Computed values

[HSE06 on r2SCAN geometries] a-InGaZnO4, O atom (neighbours Ga at 2.02 Å (which has 5 O), In at 2.06 Å (5 O), In at 2.12 Å (5 O), Zn at 2.40 Å (5 O); 2.55 Å from the defect) at an O vacancy holding two H (charge 0; as two H on metals; the missing O was bonded to 1 In, 1 Ga and 1 Zn; nearest metals Ga at 1.8 Å, Zn at 2.2 Å, In at 2.3 Å, Zn at 2.8 Å and Ga at 3.6 Å) (remark: such values missed their lab check; a learned potential made the glass; includes a lasting rearrangement of the glass): nuclear quadrupole coupling constant C_Q of ¹⁷O = 4.25 MHz, EFG asymmetry parameter η = 0.12